DFT results

With HSE06, we obtain for Ti on Hf's site next to interstitial N in monoclinic HfO2 (space group P21/c) (charge 0, spin 1/2, about C1 symmetry, nucleus: Hf with 7 O at 2.05 to 2.54 Å and 1 N at 2.45 Å, 2.45 Å from the atom with the most spin) (remark: this charge is never the stable one) a net spin on the atom (in its Voronoi cell) of 0.017 electrons, a net p spin on the atom (in its PAW sphere) of 0.001 electrons and a net d spin on the atom (in its PAW sphere) of 0.011 electrons.